Calculated properties

Q: What does GGA-PBEsol give for the (100) surface of LaBiO3 in Pnma (9.7 Å film)?
A: The electron affinity is 3.02 eV.

Task: estimate the GGA-PBEsol result for a (11-20)-oriented surface of Ga4HgSb4Te in R3m, no. 160 (4.4 Å thick layer).
Answer: electron affinity 3.92 eV

Q: What does rMS-RPBEl give for a (11-20)-oriented surface of AgCdNaSe2 in P3m1, no. 156 (4.3 Å thick layer)?
A: The electron affinity is 2.31 eV.

Q: What does rSCAN give for a 2D form of BiSSbTe2 in Cm, no. 8 (2-layer stack) (remark: doubtful)?
A: The electron affinity is 4.10 eV.

Q: What does r²SCAN give for the (010) surface of Pb4SSe3 in C2/m (6.4 Å film)?
A: The electron affinity is 4.29 eV.

Q: What does r2SCAN+rVV10 give for a 2D form of Cr2O11Ta2 in R-3m, no. 166 (1L)?
A: The electron affinity is 6.45 eV.

Q: What does HISS give for a (110)-oriented surface of monoclinic zirconium dioxide in P21/c, no. 14 (7.3 Å thick layer)?
A: The electron affinity is 1.47 eV.
As measured, ZrO2 (phase not stated) has an electron affinity of 2.4 eV.

Q: What does r²SCAN give for a (100)-oriented surface of AuRbS2Se in C2/c, no. 15 (12.1 Å thick layer)?
A: The electron affinity is 3.25 eV.

Q: What does HSE give for a (010)-oriented surface of Al2AsInP2 in Cm, no. 8 (4.0 Å thick layer)?
A: The electron affinity is 3.43 eV.

Task: estimate the HISS result for the (100) surface of Ag2SnTe3 in Cmc21 (13.5 Å film).
Answer: electron affinity 4.14 eV

Q: What does HSEsol give for a (100)-oriented surface of Br4HgTl2 in C2/m, no. 12 (11.8 Å thick layer)?
A: The electron affinity is 3.67 eV.

Task: estimate the r²SCAN result for a (010)-oriented surface of BaITe in Immm, no. 71 (16.2 Å thick layer).
Answer: electron affinity 3.57 eV

Q: What does HSE give for a (110)-oriented surface of cubic AuBiCa (4.8 Å thick layer)?
A: The electron affinity is 3.07 eV.

Q: What does BLYP give for a S-on-Cl substitution in a sheet of ordered In0.5Al0.5Cl3 (site fraction 1/24)?
A: The electron affinity is 6.32 eV.

Q: What does r2SCAN+D3(BJ) give for a (010)-oriented surface of GeO8TiZr2 in Cmmm, no. 65 (10.0 Å thick layer)?
A: The electron affinity is 5.77 eV.

Q: What does r²SCAN give for a (001)-oriented surface of Ge4Sn3 in C2/m, no. 12 (d_slab = 12.8 Å, hydrogen termination)?
A: The electron affinity is 3.88 eV.

Q: What does SG4 give for a neutral Se vacancy defect (next to 1 Pt and 2 Te) in a sheet of PtSe4Te (36-site supercell)?
A: The electron affinity is 4.42 eV.

Q: What does DFT-LDA give for a neutral Cl vacancy defect (next to 3 Cd) in a sheet of Cd2Cl6Mg (27-site supercell) (remark: doubtful)?
A: The electron affinity is 5.36 eV.

Q: What does WC give for a (001)-oriented surface of TiO2 (titanium dioxide) in Pnma, no. 62 (9.0 Å thick layer)?
A: The electron affinity is 4.12 eV.
Experimentally, TiO2 (phase not stated) has an electron affinity of 4.2 eV (approximate, solar cell photoanode).

Task: estimate the revTPSS result for a (100)-oriented surface of Pb4S3Se2Sn in Imm2, no. 44 (8.4 Å thick layer).
Answer: electron affinity 3.44 eV

Q: What does GGA-PBEsol give for the (11-20) surface of Ga5PAs3Sb in R3m (6.1 Å film)?
A: The electron affinity is 4.86 eV.

Q: What does HSE03 give for a (010)-oriented surface of O2SnZn in Pm, no. 6 (15.3 Å thick layer)?
A: The electron affinity is 2.94 eV.

Task: estimate the HSE result for a (010)-oriented surface of BaCoO5Ta in C2/c, no. 15 (9.5 Å thick layer).
Answer: electron affinity 3.68 eV

Q: What does r²SCAN give for a (010)-oriented surface of Cu2GeHgS3Te in Cm, no. 8 (11.9 Å thick layer)?
A: The electron affinity is 4.79 eV.

Q: What does GGA-PBEsol give for a (010)-oriented surface of BaCl2O6 in Fdd2, no. 43 (10.0 Å thick layer)?
A: The electron affinity is 2.08 eV.

Task: estimate the GGA-PBEsol result for a (11-20)-oriented surface of AcNaPo2 in R-3m, no. 166 (7.2 Å thick layer).
Answer: electron affinity 3.22 eV

Task: estimate the GGA-PBEsol result for a (100)-oriented surface of IrO4Ta in C2/m, no. 12 (11.9 Å thick layer).
Answer: electron affinity 5.59 eV

Task: estimate the GGA-PBEsol result for a (10-10)-oriented surface of CdPbSe2 in P63mc, no. 186 (11.0 Å thick layer).
Answer: electron affinity 4.05 eV

Q: What does HISS give for a (010)-oriented surface of Al2InN3 in Imm2, no. 44 (14.6 Å thick layer)?
A: The electron affinity is 3.57 eV.

Task: estimate the r²SCAN result for a (110)-oriented surface of orthorhombic barium vanadium sulfide (11.5 Å thick layer) (remark: doubtful: this method may have relaxed the cell to another structure than the given one).
Answer: electron affinity 3.30 eV

Task: estimate the r²SCAN result for a (010)-oriented surface of ordered CdSe0.5Te0.5 in Cm, no. 8 (11.1 Å thick layer).
Answer: electron affinity 4.00 eV

Q: What does GGA-PBEsol give for a (100)-oriented surface of AlAsInSb in Pmn21, no. 31 (6.5 Å thick layer)?
A: The electron affinity is 4.39 eV.